Q: What does r2SCAN give for Al$_3$Rh$_2$Mn [P4/mmm] (remark: doubtful)?
A: The average volume per atom is 13.4 Å³ per atom.